Calculated properties

Q: What does r²SCAN give for CuScO₃ (R-3)?
A: The net magnetic moment is 0.0 μB/atom.

Task: estimate the r²SCAN result for KEuFe₄As₄ (P4/mmm).
Answer: net magnetic moment 0.0 μB/atom

Task: estimate the r²SCAN result for Fe(OH)2F (Cc).
Answer: formation energy -1.5 eV/atom

Q: What does r²SCAN give for FeAu(CN)3 (P21/m)?
A: The density is 4.37 g/cm³, the energy above competing phases is 455 meV/atom and the cohesive energy is 5.25 eV/atom.

Q: What does r2SCAN+U give for ordered Fe₂Ge₀.₂₅Si₀.₇₅O₄ (P-4m2)?
A: The volume is 10 Å³/atom.

Q: What does r2SCAN+rVV10 give for KEuCu2Te4 (P4mm)?
A: The largest atomic moment is 6.82 μB, the magnetisation is 0.37 T, the size of the spin polarisation at Fermi level is 80 % and the lead of parallel spins over the best other order is 0.0 meV per magnetic atom.

Task: estimate the r2SCAN+D4 result for BiAsI₂Br₄ (P-1).
Answer: calculated band gap 2.6 eV

Q: What does r²SCAN give for Co₂Ag₁₅O₃ (P-3m1)?
A: The formation energy is -0.3 eV/atom.

Task: estimate the r²SCAN result for SrB₄O₇ (C2).
Answer: net magnetic moment 0.0 μB/atom

Task: estimate the GGA-PBE result for BeB2O3F2 (R3).
Answer: density 2.82 g/cm³, energy above competing phases 74 meV/atom and cohesive energy 6.12 eV/atom

Q: What does r²SCAN give for Zr₃WOs₃Si₂ (P-62m)?
A: The net magnetic moment is 0.0 μB/atom.

In experiments on Li2WO4 (R-3), the formation enthalpy is -1603 kJ/mol.
Task: estimate the r²SCAN result for Li₂WO₄ (C2/c).
Answer: formation energy -2.4 eV/atom